* ThSi2-type YSi2: r2SCAN width of the hyperbolic range of photon energy 0.00 eV, chroma C* 7, lightness L* 84, redness a* -1, yellowness b* 7, least plasma energy over polarisations 5.36 eV
* HgNb6Te8 (space group P-3, no. 147): r2SCAN+rVV10 width of the hyperbolic range of photon energy 0.00 eV, chroma C* 6, lightness L* 72, redness a* 4, yellowness b* 4, least plasma energy over polarisations 0.52 eV
* Ti3Au (space group Cmcm, no. 63): r2SCAN width of the hyperbolic range of photon energy 0.00 eV, chroma C* 3, lightness L* 78, redness a* 2, yellowness b* 2, least plasma energy over polarisations 1.72 eV
* Ca2NiPd2 (space group Immm, no. 71): r2SCAN width of the hyperbolic range of photon energy 0.00 eV, chroma C* 3, lightness L* 77, redness a* 3, yellowness b* -1, least plasma energy over polarisations 2.85 eV
* Li2Ni2Si (space group R-3m, no. 166): r2SCAN width of the hyperbolic range of photon energy 0.00 eV, chroma C* 3, lightness L* 80, redness a* -2, yellowness b* 2, least plasma energy over polarisations 4.75 eV
* PrPtSb (space group P63mc): r2SCAN width of the hyperbolic range of photon energy 0.00 eV, chroma C* 9, lightness L* 74, redness a* 2, yellowness b* 8, least plasma energy over polarisations 1.62 eV
* CsCl-type FeCo: r2SCAN width of the hyperbolic range of photon energy 0.00 eV, chroma C* 2, lightness L* 76, redness a* 2, yellowness b* 1, least plasma energy over polarisations 7.13 eV
* CsAu2Sn2 (space group C2/m, no. 12): r2SCAN width of the hyperbolic range of photon energy 0.12 eV, chroma C* 3.7, lightness L* 70, redness a* -3, yellowness b* -2, least plasma energy over polarisations 1.44 eV
* TiPtZn2 (space group F-43m): r2SCAN width of the hyperbolic range of photon energy 0.00 eV, chroma C* 8, lightness L* 76, redness a* 3, yellowness b* 7, least plasma energy over polarisations 2.24 eV
* Hf4ZrC4 (space group P-1, no. 2): r2SCAN width of the hyperbolic range of photon energy 0.00 eV, chroma C* 1, lightness L* 71, redness a* -1, yellowness b* 1, least plasma energy over polarisations 2.24 eV
* HfRhSn (space group P-62c, no. 190): r2SCAN width of the hyperbolic range of photon energy 0.00 eV, chroma C* 2, lightness L* 76.7, redness a* -2, yellowness b* 1, least plasma energy over polarisations 1.06 eV
* TbPd2Si2 (space group I4/mmm): r2SCAN width of the hyperbolic range of photon energy 0.00 eV, chroma C* 12, lightness L* 77, redness a* 2, yellowness b* 12, least plasma energy over polarisations 4.78 eV
* L21 Ni2TaAl: r2SCAN width of the hyperbolic range of photon energy 0.00 eV, chroma C* 7, lightness L* 73.4, redness a* -6, yellowness b* 4, least plasma energy over polarisations 4.20 eV
* Sc3GeTe2 (space group R-3m): r2SCAN width of the hyperbolic range of photon energy 0.06 eV, chroma C* 4, lightness L* 68, redness a* 1, yellowness b* 4, least plasma energy over polarisations 1.89 eV
* Ta4NbB6 (space group Cmmm, no. 65): r2SCAN width of the hyperbolic range of photon energy 0.00 eV, chroma C* 5, lightness L* 78, redness a* 0.00, yellowness b* 5, least plasma energy over polarisations 4.91 eV
* L12 ScAl3 (space group Pm-3m): r2SCAN width of the hyperbolic range of photon energy 0.00 eV, chroma C* 3, lightness L* 83, redness a* -3, yellowness b* 0.0, least plasma energy over polarisations 5.91 eV
* FeCo3 (space group Fm-3m): r2SCAN width of the hyperbolic range of photon energy 0.00 eV, chroma C* 5, lightness L* 79, redness a* -3, yellowness b* 5, least plasma energy over polarisations 8.13 eV
* La3Pd2Sn3 (space group Cmcm): r2SCAN width of the hyperbolic range of photon energy 0.00 eV, chroma C* 3, lightness L* 74, redness a* 0.00, yellowness b* 3, least plasma energy over polarisations 1.67 eV
* Sc2InS (space group P63/mmc, no. 194): r2SCAN+rVV10 width of the hyperbolic range of photon energy 0.00 eV, chroma C* 10, lightness L* 80, redness a* -4, yellowness b* 9, least plasma energy over polarisations 2.38 eV
* D019 Ti3Ga: r2SCAN width of the hyperbolic range of photon energy 0.00 eV, chroma C* 3, lightness L* 79, redness a* 0.00, yellowness b* 3, least plasma energy over polarisations 1.95 eV
* Pd6Ag3Sb (space group C2/m, no. 12): r2SCAN width of the hyperbolic range of photon energy 0.00 eV, chroma C* 5.5, lightness L* 83, redness a* -1, yellowness b* 5, least plasma energy over polarisations 3.78 eV
* Hf3InN (space group Cmcm, no. 63): r2SCAN width of the hyperbolic range of photon energy 0.00 eV, chroma C* 4, lightness L* 75.8, redness a* -1, yellowness b* 4, least plasma energy over polarisations 2.33 eV
* ScPtIn (space group P-62m, no. 189): r2SCAN width of the hyperbolic range of photon energy 0.00 eV, chroma C* 9, lightness L* 80, redness a* -2, yellowness b* 9, least plasma energy over polarisations 3.05 eV
* Ni2Pa3B2N3 (space group I4/mmm, no. 139): r2SCAN width of the hyperbolic range of photon energy 0.00 eV, chroma C* 8, lightness L* 74, redness a* 2, yellowness b* 7, least plasma energy over polarisations 2.11 eV